Task: estimate the rigid-ion Morse (force field) result for Al2O3 (alumina) (space group R-3) ((0001) biaxial strain, ε = +0.8%).
Answer: energy relative to the unstrained cell 2.139 meV/atom and mean in-plane stress, positive in tension 4.906 GPa

Task: estimate the MACE-MPA-0 (machine-learned potential) result for ordered Zr0.5Ti0.5NbN2 (space group C2/m) (uniaxial strain ε = +2% along [100]).
Answer: energy relative to the unstrained cell 2.687 meV/atom and uniaxial stress, positive in tension 4.147 GPa

Task: estimate the DFT-PBEsol result for Ge3Hf3N8 (space group P-6) ((0001) biaxial strain, ε = +2%).
Answer: energy relative to the unstrained cell 9.276 meV/atom and mean in-plane stress, positive in tension 5.279 GPa

Q: What does PET-OMAD-S (machine-learned potential) give for Zr2HfN3 (space group Cm) (uniaxial strain ∥ [001]: +2.4%, transverse dimensions constant)?
A: The energy relative to the unstrained cell is 8.017 meV/atom and the uniaxial stress, positive in tension is 8.827 GPa.

Task: estimate the PET-OMat-S (machine-learned potential) result for Ni3Si (trinickel silicide) (space group Pm-3m) (under biaxial strain of +3.6% in the (111) plane, other dimensions fixed).
Answer: energy relative to the unstrained cell 41.51 meV/atom and mean in-plane stress, positive in tension 15.30 GPa

Task: estimate the PET-OMAD-S (machine-learned potential) result for Hf2PbBaO6 (space group P4/mmm) ((001) biaxial strain, ε = -0.8%).
Answer: energy relative to the unstrained cell 2.170 meV/atom and mean in-plane stress, positive in tension -3.134 GPa

Q: What does DFT-PBEsol give for Sc3In2AlN6 (space group C2/m) (-2.4% biaxial strain in the (001) plane, other dimensions held) (remark: doubtful)?
A: The energy relative to the unstrained cell is 21.48 meV/atom.

Q: What does GFN1-xTB (tight binding) give for ordered Sn0.5Ge0.5 (space group P3m1) (uniaxial strain ε = -3.6% along [0001])?
A: The energy relative to the unstrained cell is 9.249 meV/atom and the uniaxial stress, positive in tension is -2.630 GPa.

Q: What does PET-OMAD-S+D3(BJ) (machine-learned potential) give for ferroelectric lithium tantalate (space group R3c) (under biaxial strain of +2.4% in the (11-20) plane, other dimensions fixed)?
A: The energy relative to the unstrained cell is 11.97 meV/atom and the mean in-plane stress, positive in tension is 7.374 GPa.

Task: estimate the GFN1-xTB (tight binding) result for Ni3RuSi4 (space group Pm) ((001) biaxial strain, ε = +0.5%).
Answer: energy relative to the unstrained cell 0.426 meV/atom and mean in-plane stress, positive in tension 0.759 GPa

Task: estimate the DFT-PBE result for Cd3AlGaSnO8 (space group Cm) (-1% biaxial strain in the (010) plane).
Answer: energy relative to the unstrained cell 1.871 meV/atom and mean in-plane stress, positive in tension -2.137 GPa

Task: estimate the PET-MAD-S 1.6+D3(BJ) (machine-learned potential) result for ordered Ga0.8Al0.2As0.2P0.2Sb0.6 (space group Cm) (uniaxial strain ε = -1.5% along [001]).
Answer: energy relative to the unstrained cell 2.091 meV/atom and uniaxial stress, positive in tension -1.741 GPa

Task: estimate the DFT-PBEsol result for NiAs2 (space group C2/c) (+3% uniaxial strain along [001], other dimensions held).
Answer: energy relative to the unstrained cell 13.67 meV/atom and uniaxial stress, positive in tension 8.330 GPa

Q: What does DFT-PBE give for ordered PbZr0.5Hf0.5O3 (space group Pmm2) (uniaxial strain ε = +1.6% along [001])?
A: The energy relative to the unstrained cell is 0.982 meV/atom and the uniaxial stress, positive in tension is 1.390 GPa.

Task: estimate the PET-MAD-S 1.6 (machine-learned potential) result for ordered In1.5Al0.5NSb (space group Pmm2) (uniaxial strain ∥ [010]: -2.4%, transverse dimensions constant).
Answer: energy relative to the unstrained cell 4.462 meV/atom and uniaxial stress, positive in tension -2.757 GPa

Task: estimate the EAM (force field) result for MoTa3 (space group P4/mmm) ((001) biaxial strain, ε = -2.25%).
Answer: energy relative to the unstrained cell 13.15 meV/atom and mean in-plane stress, positive in tension -5.308 GPa

Q: What does SevenNet-l3i5 (machine-learned potential) give for cubic strontium titanate (uniaxial strain ε = -1.5% along [111])?
A: The energy relative to the unstrained cell is 2.173 meV/atom and the uniaxial stress, positive in tension is -3.796 GPa.

Task: estimate the GFN1-xTB (tight binding) result for alpha-Ti (space group P63/mmc) (+2.25% uniaxial strain along [0001]).
Answer: energy relative to the unstrained cell 5.762 meV/atom and uniaxial stress, positive in tension 3.524 GPa

Q: What does r²SCAN+D3(BJ) give for Al3As2Sb (space group P3m1) (uniaxial strain ε = +0.75% along [0001])?
A: The energy relative to the unstrained cell is 0.548 meV/atom and the uniaxial stress, positive in tension is 0.950 GPa.

Task: estimate the SevenNet-0 (machine-learned potential) result for SiSn (space group Cm) (-0.75% uniaxial strain along [010]).
Answer: energy relative to the unstrained cell 0.175 meV/atom and uniaxial stress, positive in tension -0.272 GPa

Q: What does SevenNet-0 (machine-learned potential) give for MgZnO2 (space group Cm) (+1.5% uniaxial strain along [001])?
A: The energy relative to the unstrained cell is 1.000 meV/atom and the uniaxial stress, positive in tension is 1.750 GPa.

Q: What does PET-OMat-S (machine-learned potential) give for CeScSi-type TiGdGe ((001) biaxial strain, ε = -2%)?
A: The energy relative to the unstrained cell is 7.264 meV/atom and the mean in-plane stress, positive in tension is -2.583 GPa.

Task: estimate the r²SCAN+D4 result for 2H-aluminum nitride ((0001) biaxial strain, ε = +1%).
Answer: energy relative to the unstrained cell 3.105 meV/atom and mean in-plane stress, positive in tension 4.741 GPa

Task: estimate the PET-OMat-S (machine-learned potential) result for Te (tellurium) (space group Pm-3m) (shear strain of +3% between the [110] and [001] directions).
Answer: energy relative to the unstrained cell 0.882 meV/atom and shear stress 0.318 GPa